Computed values

With DFT (r2SCAN), we obtain for a (010) film of CaSb2 (about 9 Å thick, with Mg for the outermost Ca) a WF of 4.29 eV.
Calculations on the (111) surface of L12 MnNi3 in Pm-3m (8.1 Å film) with DFT-PBE yield a WF of 4.81 eV.
Calculations on a (010) slab of monoclinic HfTiSi2 in No. 11 (3.7 Å thick film) with DFT (r2SCAN) yield a WF of 4.20 eV.
Calculations on the (110) surface of MnFeNi in I4mm (6.9 Å film) with r²SCAN+rVV10 (remark: doubtful) yield a WF of 4.50 eV.
With DFT-PBE, we obtain for the (11-20) surface of δ-WN in P-6m2 (7.2 Å film) a WF of 4.48 eV. In experiments on WN (phase not stated), the work function is 5 eV.
With DFT-PBEsol, we obtain for a (100) slab of tetragonal lithium iron arsenide (LiFeAs) in No. 129 (5.6 Å thick film) (remark: doubtful) a WF of 4.17 eV.
Calculations on a (11-20) slab of rhombohedral AlCu in No. 166 (4.2 Å thick film) with DFT (LDA) yield a WF of 4.72 eV.
With DFT-PBE, we obtain for a (0001) slab of hexagonal Sr3CrN3 in No. 176 (13.1 Å thick film) (remark: doubtful) a WF of 2.53 eV.
With DFT-PBEsol, we obtain for a (11-20) slab of hexagonal HfTaN2 in No. 187 (9.0 Å thick film) a WF of 4.16 eV.
With vdW-DF-cx, we obtain for a (110) slab of cubic aluminum (Al) in No. 225 (5.7 Å thick film) a WF of 3.96 eV. Experimentally, it has a work function of 4.28 eV (fcc, (110) face).
Calculations on a Sb dopant on a Ge site (Sb(Ge)) in a sheet of germanium diselenide (GeSe2) (substitution level 1/12) with DFT-PBE yield a WF of 5.56 eV.
Calculations on a (10-10) slab of trigonal WMoN2 in No. 164 (4.9 Å thick film) with DFT-PBE yield a WF of 4.67 eV.
Calculations on a (001) film of germanium dioxide (GeO2) (ca. 7 Å thick, outermost germanium exchanged for niobium) with DFT-PBE yield a WF of 3.05 eV.
With DFT (LDA), we obtain for a (11-20) slab of hexagonal TaMoC2 in No. 187 (4.4 Å thick film) a WF of 4.49 eV.
Calculations on a sheet of Y2C2IBr with DFT-PBEsol yield a WF of 4.53 eV.
With DFT (LDA), we obtain for a (101) film of BaCu2As2 (about 8 Å thick (on the ordered crystal's own axes), with Sb for the outermost As) (remark: doubtful) a WF of 4.82 eV.
With r²SCAN+rVV10, we obtain for a (0001) slab of rhombohedral W4Cr in No. 166 (9.0 Å thick film) a WF of 4.28 eV.
With DFT (LDA), we obtain for the (110) surface of MnAuZn2 in P4/mmm (3.9 Å film) a WF of 4.57 eV.
Calculations on the (11-20) surface of Ge3C in P3m1 (5.4 Å film) with revPBE+D3(BJ) yield a WF of 4.55 eV.
With DFT-PBEsol, we obtain for a (111) film of silver (Ag) (ca. 9 Å thick, outermost silver exchanged for copper) a WF of 4.61 eV.
Calculations on a sheet of TiSSe in P63mc (4 layers) with PBE+D3(BJ) (remark: doubtful) yield a WF of 5.49 eV.
With rVV10, we obtain for a sheet of trigonal titanium disulfide (TiS2) in No. 164 (3L) a WF of 5.93 eV.
Calculations on a (100) slab of tetragonal RuCuAl4 in No. 129 (10.3 Å thick film) with PBE+rVV10L yield a WF of 4.43 eV.
With DFT-PBE, we obtain for a (0001) slab of hexagonal La3Y in No. 194 (9.0 Å thick film) a WF of 3.17 eV.